DFT results

TiTaNb4N6 in P3m1, +6.75% shear strain between [0001] and [1-100]; r2SCAN meta-GGA; calculated band gap 0.00 eV